IrCoSi4 (R-3m) | PET-OMat-S (machine-learned potential) | elastic stiffness constant C44: 62.76 GPa | Poisson's ratio (Hill): 0.373 | longitudinal wave speed cL in a polycrystal: 5.698 km s⁻¹ | transverse sound velocity vt of the polycrystalline aggregate: 2.562 km s⁻¹ | elastic-constant Debye temperature TD: 354.8 K
LiHS (Pmc2_1), under uniaxial strain of -3% in the [010] direction, other dimensions fixed | PBEsol (remark: without LO-TO splitting) | highest phonon wavenumber at q = 0 (without LO–TO splitting): 2572 1/cm
SrPb3 (Pm-3m) | LDA (remark: doubtful) | electronic density of states near the Fermi level (within about 0.2 eV): 0.490 states/eV per atom | ⟨vF⟩: 4.705 10⁵ m/s
willemite-II Si3N4 | PBE | ΔE (vs. P63/m phase): 99.50 meV/atom